DFT (PBEsol) predicts that HfMoTi2O8 (#65) has a density of electronic states g(E) within roughly 0.4 eV on either side of the Fermi level of 0.329 states/eV per atom, a spin polarization near the Fermi level of 54.33 % and a maximum atom-resolved spin moment of 0.814 Bohr magnetons.